compound	case	method	remark	E_B(Ir 4f7/2) (E_F = 0, calibrated to one experimental line) [eV]	XPS chemical shift of Ir 4f7/2 from the substrate component [eV]
bare Ir(111) slab	surface Ir atom (bonded to 9 Ir, and to Zn of the adsorbate; level with the adsorbate-free surface's top heavy atom; one of 3 alike) beside the adsorbed product of the step ZnEt* → Zn* + Et* (earlier: ZnEt2 dissociates at its bond to Et), adsorbed at an areal density of 0.98/nm²	RPBE ΔSCF on r²SCAN+rVV10 geometries	its lab check passed, but had no case like this; the product may have lower forms	60.31	-0.50